DFT results

CCCH₂CH₂CHO(ads) → CCCH₂CH₂CO(ads) + H(ads) on the Ir(100) surface by rev-vdW-DF2 (remark: not checked against measurements) => reaction energy relative to isolated adsorbed species, without coadsorbate interactions -0.76 eV
NH₂/NH-terminated a-Si₃N₄ (4.3 NH₂ nm⁻², 4.3 NH nm⁻²), etch step (*N)SiF3 + HF(g) + H2O(g) → *NH + H2O(g) + SiF4(g) (HF breaking the last Si-N back bond, with H2O as the proton's relay; once the site has reacted with 2 HF), reacting Si initially has nearest neighbors F at 1.57, 1.58 and 1.59 Å and N at 1.68 Å and loses its bond to the one at 1.68 Å, 1.16 nm² cell by r²SCAN+rVV10 (remark: not checked against measurements; its edge-sharing tetrahedra may be unusually reactive; one patch of a glass that a learned potential made; one site of one small amorphous model; the reference surface relaxed to a lower form; the surface is metastable, as it has a lower form) => net energy change from isolated reactants to isolated products -0.77 eV
(100) germanium with a 2×1 dimer reconstruction and every dimer atom singly H-terminated, etch step (*Ge)2(*GeH)GeF + F2(g) → (*Ge)2GeF2 + *GeHF (F2 breaking the Ge-Ge dimer bond), 1.28 nm² surface cell by RPBE//r²SCAN+rVV10 (remark: not checked against measurements) => ΔE (separated reactants → product) -5.65 eV
amorphous Nb2O5, reaction Nb-O + NH3 → Nb-NH2 + H-O of one molecule with one Nb-O bond, lowest found in a search over such bonds by PBE0-D3(BJ) on r²SCAN+rVV10 geometries (remark: the same calculation in r2SCAN+rVV10 missed its lab check on reaction energies; a learned potential made the glass; the search is unsure in glasses with a metal) => product-state energy with the free molecule plus empty glass as the zero of energy (negative = more stable) -1.17 eV